Simulation summary

Q: What does r²SCAN give for ordered In0.5Al0.5N(110) in Pna21, orthorhombic?
A: The surface energy σ is 1.89 J m⁻².

Q: What does r2SCANh give for CaFe2O4-type In2SrO4?
A: The net spin moment is 0.00 μ_B/atom.

Q: What does r2SCANh give for Pt31GeS32 in Cm, monoclinic?
A: The net spin moment is 0.00 μ_B/atom.

Q: What does r²SCAN give for AlCu5PtRbAs2 in P3m1, trigonal?
A: The formation enthalpy is -0.31 eV atom⁻¹.

Q: What does r2SCAN+rVV10 give for the (0001) surface of In2SbS2 in P-3m1?
A: The work function Φ is 4.65 eV.

Task: estimate the r2SCAN+rVV10 result for MgSb2(101) in Immm, orthorhombic.
Answer: work function Φ 3.98 eV

Task: estimate the r²SCAN result for GaTa9CsTe4 in P4/mmm, tetragonal.
Answer: D_calc 10.71 g/cc, decomposition energy (negative if stable) 156 meV/atom, atomization energy per atom 5.86 eV atom⁻¹ and DOS(E_F) 0.58 per eV per atom

Task: estimate the r2SCAN+rVV10 result for TiPb2O6 in Pbcn, orthorhombic.
Answer: elastic shear modulus 61 GPa and Young's modulus E 162 GPa

Q: What does r²SCAN give for MnCoSi4 in P4/mmm?
A: The elastic shear modulus is 132 GPa and the Young's modulus E is 320 GPa.

Q: What does r2SCAN+rVV10 give for LaCsTe2(010) in Cmcm, orthorhombic?
A: The surface energy σ is 0.25 J m⁻².

Task: estimate the r²SCAN result for Al4MgSiAs6(106) in I-42d, tetragonal.
Answer: surface energy σ 0.83 J m⁻²

Task: estimate the r²SCAN result for Ba27O28 in I4/mmm, tetragonal.
Answer: hydrogenic donor binding energy 3.5 meV, donor Bohr radius 34.1 angstrom and total (electronic + ionic) dielectric constant ε_0 for screening of a point charge 61.0